First-principles data

Crystal, System, Theory, Remark, "log10 of net reaction events per site per second at 250 °C, disregarding competing reactions", "log10 of net reaction events per site per second at 400 °C, disregarding competing reactions", "log10 of net reaction events per site per second at 550 °C, disregarding competing reactions"
a-SiO2 with a surface OH coverage of 4.1 per nm², "reaction O-[C4H12NSi]* + MoO2Br2 → O-MoOBr2(O[C4H12NSi])* at a full inhibitor layer of bis(dimethylamino)dimethylsilane (bound by SiMe2(NMe2)2 + H* → SiC4H12N* + C2H7N; 2.1 per nm²), 10 Pa gas pressure, 1.45 nm² cell", transition-state theory on rev-vdW-DF2//r2SCAN+rVV10, "not checked against measurements; one patch of a glass that a learned potential made; the product can fall back, so it assumes a further step that takes 1 s; the slab has a lower form; with estimated vibrations", -13.2, -13.4, -13.6